Calculated properties

Q: What does PBEsol give for the (10-11) surface of Nb7Rh6 in R-3m (13.3 Å film)?
A: The surface energy is 2.76 J/m2.

Task: estimate the SevenNet-0 (machine-learned potential) result for the Fe5Al4Si (110) surface in P4/mmm, #123 (4.0 Å thick).
Answer: surface energy 1.83 J/m2